PBEsol ΔSCF on r²SCAN+rVV10 geometries run on hydroxylated monoclinic ZrO2(-111) surface (4.5 bridging OH/nm²), N atom (in C6H18HfN3; bonded to 2 C and Hf) of the adsorbed product of the step O-H* + Hf(NMe2)4 → O-Hf(NMe2)3* + HNMe2, coverage 0.75 per nm² (remark: not checked against measurements; the product may have lower forms) finished: N 1s ΔBE (ref.: N bound to 2 C and 1 Hf in gaseous Hf[N(CH3)2]4) = -0.69 eV
r²SCAN ΔSCF on r²SCAN+rVV10 geometries run on pristine p(2×2)-reconstructed Si(100) with buckled dimers, N atom (bonded to 2 C, and to Si of the surface) of intact adsorbed pyridine, coverage 0.85 per nm² (remark: not checked against measurements; less sure, as electrons probably drifted into a level that the hole pulls down) finished: core-level N 1s binding-energy shift (relative to N bonded to 2 C in gaseous pyridine) = 0.82 eV, final-state (screening) part of the N 1s shift (relative to N bonded to 2 C in gaseous pyridine) = -2.75 eV
RPBE ΔSCF on r²SCAN+rVV10 geometries run on clean C54-TiSi2(001) slab, N atom (in C8H21N2Si; bonded to H, C and Si, and to Ti of the surface; one of 2 alike) of reacted SiH2(NHtBu)2 (split into C8H21N2Si (on Si and Ti) and H (on Si)), coverage 0.64 per nm² (remark: not checked against measurements; the thin slab distorts; the surface is metastable, as it has a lower form; other products may be lower) finished: core-level N 1s binding-energy shift (relative to N bonded to H, C and Si in gaseous SiH2(NHtBu)2, after adding the adsorbate-free surface's work function) = -0.76 eV
RPBE ΔSCF on r²SCAN+rVV10 geometries run on bare NiSi(010), in the setting Pnma, whose b is the shortest axis, N atom (in C3H10AlN; bonded to 3 C and Al) of reacted AlH3(NMe3) (split into C3H11AlN (on Ni and Si) and H (on Si)), coverage 0.89 per nm² (remark: not checked against measurements; the thin slab distorts; the surface is metastable, as it has a lower form; other products may be lower; the hole is probably overscreened in this small cell) finished: core-level N 1s binding-energy shift (relative to N bonded to 3 C and Al in gaseous AlH3(NMe3), after adding the adsorbate-free surface's work function) = -0.56 eV
r²SCAN ΔSCF on r²SCAN+rVV10 geometries run on bare a-InGaZnO4 surface, N atom (in C2H8NSi; bonded to 2 C and Si, and to Zn of the surface) of reacted SiH3(NMe2) (split into C2H8NSi (on O and Zn) and H (on Ga)), coverage 0.86 per nm² (remark: not checked against measurements; one small patch, and a learned potential made the glass; other products may be lower) finished: core-level N 1s binding-energy shift (relative to N bonded to 2 C and Si in gaseous SiH3(NMe2)) = 1.18 eV, initial-state part of the N 1s shift (relative to N bonded to 2 C and Si in gaseous SiH3(NMe2)) = 2.66 eV, final-state (screening) part of the N 1s shift (relative to N bonded to 2 C and Si in gaseous SiH3(NMe2)) = -1.48 eV
PBEsol ΔSCF on HSE06 geometries run on Si3N4 on the polar faces of GaN, N atom (bonded to 2 Si at 1.75 to 1.78 Å and 1 Ga at 1.98 Å; 2.7 Å from the defect's centre; 1.3 Å into the amorphous Si3N4 from the interface at the Ga face (0001) of GaN) at an N vacancy (charge -1; 1.5 Å into the amorphous Si3N4 from the interface at the Ga face (0001) of GaN) in a stack (remark: atoms' shifts narrowly missed their lab check; one small model of the interface; a bond of the stack has broken; includes this model's interface dipole) finished: N 1s XPS chemical shift relative to the average binding energy inside defect-free GaN = -0.71 eV, N 1s core-level shift in the initial-state approximation, relative to the average for atoms inside the GaN in the absence of the defect = -1.06 eV, core-hole relaxation part of the N 1s chemical shift with respect to the mean line inside the defect-free GaN = 0.35 eV
HSE06 ΔSCF on r²SCAN+rVV10 geometries run on silanol-terminated SiO2 (α-cristobalite, (101) face) with 4.9 single ≡Si–OH sites per nm², N atom (in C4H14N3Sn; bonded to 2 C and Sn; one of 2 alike) of the adsorbed product of the step O-Sn(NMe2)3* + NH3 → O-Sn(NH2)(NMe2)2* + HNMe2 (earlier: Sn(NMe2)4 binds at O-H and loses NMe2 as HNMe2), coverage 0.61 per nm² (remark: not checked against measurements; the product may have lower forms) finished: ΔEB(N 1s) vs. gas-phase Sn[N(CH3)2]4 (N bonded to 2 C and Sn) = 0.80 eV
HSE06 ΔSCF on r²SCAN+rVV10 geometries run on zinc-blende ZnS(110), with one H2S for each top Zn, a third of them split into SH and H, N atom (in C6H18HfN3; bonded to 2 C and Hf; one of 3 alike) of the adsorbed product of the step S-H* + Hf(NMe2)4 → S-Hf(NMe2)3* + HNMe2, coverage 0.82 per nm² (remark: not checked against measurements; the surface is metastable, as it has a lower form; the product may have lower forms) finished: N 1s ΔBE (ref.: N bound to 2 C and 1 Hf in gaseous Hf[N(CH3)2]4) = -0.70 eV
RPBE ΔSCF on r²SCAN+rVV10 geometries run on Ir(111) with one fcc-bound O atom per four top-layer Ir atoms (2×2 periodicity), N atom (bonded to N and O) of intact adsorbed N2O, coverage 0.98 per nm² (remark: not checked against measurements; at best metastable, as a reacted form is lower) finished: core-level N 1s binding-energy shift (relative to N bonded to N and O in gaseous N2O, after adding the adsorbate-free surface's work function) = -3.97 eV
PBEsol ΔSCF on r²SCAN+rVV10 geometries run on clean (10-10)-oriented AlN surface, N atom (in C2H6N; bonded to 2 C, and to Al of the surface) of the adsorbed product of the step Hf(NMe2)4 → Hf(NMe2)3* + NMe2*, coverage 1.08 per nm² (remark: not checked against measurements; the product may have lower forms) finished: N 1s ΔBE (ref.: N bound to 2 C and 1 Hf in gaseous Hf[N(CH3)2]4) = -0.22 eV
r²SCAN ΔSCF run on BN (F-43m), B on N's site, charge -2, atom: N with 4 B at 1.52 to 1.60 Å, 2.6 Å from the defect (remark: such values missed their lab check) finished: change in nitrogen 1s binding energy from its perfect-crystal value = -1.63 eV, initial-state N 1s binding-energy shift with respect to the pristine crystal = -1.60 eV, ΔEB(N 1s) due to final-state effects (vs. the pristine host) = -0.03 eV
PBEsol ΔSCF on r²SCAN+rVV10 geometries run on bare monoclinic HfO2(-111), N atom (bonded to 3 H, and to Hf of the surface; donating an H bond to O) of intact adsorbed NH3, coverage 0.76 per nm² (remark: not checked against measurements) finished: ΔBE(N 1s) vs. gas-phase NH3 (reference N bonded to 3 H) = 0.10 eV